First-principles data

PBEsol on r2SCAN+rVV10 geometries run on a shorted capacitor of polar (Pca21) Hf0.5Zr0.5O2 (001) between W(110) electrodes, 8 cation planes thick, ordered alloy, bcc W strained to fit the film, abrupt single-domain model, polarization counted from cubic fluorite, with Pt in place of the metal of the electrode's first plane at its top interface, polarized toward the top interface (remark: not checked against measurements; an electrode reconstructed) finished: shift of the top interface's electron barrier from the unmodified interface's = 1.05 eV
LDA on r2SCAN+rVV10 geometries run on (0001)-oriented wurtzite Al₀.₆₇Sc₀.₃₃N between short-circuited titanium-terminated TiN(111) electrodes, 8 cation planes thick, ordered alloy with zigzag chains of the rarer cation, rock-salt TiN strained to fit the film, abrupt single-domain model, with Mo in place of the metal of the electrode's first plane at its top interface, polarized away from the top interface (remark: not checked against measurements; the electrode is strained by up to 5.6%; an electrode reconstructed) finished: shift of the top interface's electron barrier from the unmodified interface's = 0.10 eV